With r2SCAN, we obtain for a near-interface V_O at the 4H-SiC(11̄00)/SiO₂ interface (5.5 Å from interface 1 in a-SiO₂, coordinated by 2 Si) (remark: one site in one model; shallow levels aren't counted) a stable charge with the Fermi level at the VBM of 4H-SiC of 2 e and a stable charge with the Fermi level at the CBM of 4H-SiC of 0.00 e.